{"compound": "hexagonal La2O3", "system": "substitutional Ru impurity at the La site", "method": "DFT (r2SCAN)", "remark": "this charge state isn't settled", "nearest-neighbour Ru–O distance, charge state +5 [Å]": 1.90, "Δr(Ru) from the lattice site, q = +5 [Å]": 0.50}